DFT results

CuMg₁₄AlO₁₆ (Pmmm, orthorhombic), for T = 600 K by DFT-r2SCAN => size of cubic forces relative to harmonic forces in per cent for classical thermal motion 19, Γ_4ph as a percentage of Γ_total for heat-carrying phonons 17